crystal  symmetry  case  theory  remark  result
Cu2KPS4  I-42m, #121  -  HSE06+D3  -  theoretical Eg (direct) 2.36 eV; D_calc 3.56 g cm⁻³; E_compound − E_competing phases 39 meV atom⁻¹
Hf2Os10Sc5Ta3  I4/mmm, #139  -  r2SCAN  -  bulk elastic modulus 232 GPa
(001)-oriented Ac2MgN4Si surface  P21/m, #11  -  r2SCAN+rVV10  from the mean of two faces 0.8 eV apart  semilocal ionization energy 2.86 eV; depth of the conduction band minimum below the vacuum level in semilocal DFT 1.67 eV
Cl6InV2  P2/m, #10  face: (0 0 1)  r2SCAN+rVV10, with faces that a learned potential relaxed and DFT didn't  -  formation energy of a 5 nm nanoparticle from MLIP-relaxed slabs (no DFT relaxation) -1.503 eV per atom
CLiO2Ti2  P63/mmc, #194  -  r2SCAN  -  E_coh 6.17 eV per atom; density of states at the Fermi level 0.375 per eV per atom
CuLi2P2Y  P3m1, #156  -  r2SCAN  -  formation enthalpy -1.0 eV per atom
BeScAlO4  Pnma  -  r2SCAN  -  atomic volume 9 Å³/atom
C4GeMo2Ti3  P63/mmc, #194  -  r2SCAN  -  G 139 GPa; elastic modulus 351 GPa
(111)-oriented AgRa6S5 surface  Cmcm, #63  -  r2SCAN+rVV10  -  work function 1.8 eV
BaGa4O7  P63/m, #176  -  r2SCAN  -  ion-clamped dielectric constant (r²SCAN) 3.53
AgGeHgKS4  I-4, #82  -  r2SCAN  -  atomic volume 24 Å³/atom
Gd7Ti5O20  P1  -  r2SCAN  -  G 64 GPa; elastic modulus 166 GPa